binary-encounter-Bethe (BEB) theory on Hartree-Fock orbitals with an ωB97M-V threshold gives gaseous Zr(NEtMe)3 (name: tris(ethylmethylamido)zirconium) (remark: not checked against measurements; Hartree-Fock's electronic state may differ from DFT's) a total electron ionization cross section at 8 eV of 1.01 Å², a total electron ionization cross section at 10 eV of 1.95 Å², a total electron ionization cross section at 12 eV of 3.25 Å², a total electron ionization cross section at 15 eV of 6.30 Å², a total electron ionization cross section at 20 eV of 13.6 Å² and a total electron ionization cross section at 30 eV of 24.7 Å².
transition-state theory on r2SCAN+rVV10 gives the reaction O-H* + HfCp(OMe)3 → O-Hf(C5H5)(OMe)2* + MeOH (HfCp(OMe)3 = (cyclopentadienyl)trimethoxohafnium) at a full inhibitor layer of acetic acid (bound by AcOH + OH* → C2H3O2* + H2O; 3.4 per nm²), less one molecule per cell, on amorphous SiO2 with 4.1 OH per nm² (1.45 nm² cell, gas at 10 Pa) (remark: not checked against measurements; one patch of a glass that a learned potential made; the slab has a lower form; with estimated vibrations) an Arrhenius activation energy at 250 °C, relative to the adsorbed state of 0.53 eV, a log10 of the prefactor of the reaction from the adsorbed state in s⁻¹ at 250 °C of 13.1, a common logarithm of the forward reaction rate coefficient (per second, from the adsorbed state) at 250 °C of 8.0, a log10 kr (reverse reaction, kr in s⁻¹) at 250 °C of 7.4, an activation energy from the local Arrhenius slope for gaseous product desorption at 250 °C of 0.48 eV and a base-10 logarithm of the Arrhenius A factor for release of the gaseous product from the surface, in s⁻¹, at 250 °C of 16.9.
scalar-relativistic r2SCAN gives an isolated system of one neutral calcium atom and one neutral chromium atom (positive sign corresponds to δ+ on Cr, lowest electronic state obtained) a dipole moment at a separation of 1.1 Å of 0.90 D, a dipole moment at a separation of 1.2 Å of 0.35 D, a dipole moment at a separation of 1.3 Å of -0.30 D, a dipole moment at a separation of 1.4 Å of -0.99 D, a dipole moment at a separation of 1.5 Å of -1.68 D and a dipole moment at a separation of 1.6 Å of -4.26 D.
RPBE-D3//r2SCAN+rVV10 predicts that SiH2Cl2/freestanding 1L-MoS2 with V_S in the top S plane at a concentration of 1 per 16 sites of that plane (undissociated, 0.72 molecules/nm²) (remark: not checked against measurements) has an adsorption energy (negative if bound) of -0.41 eV.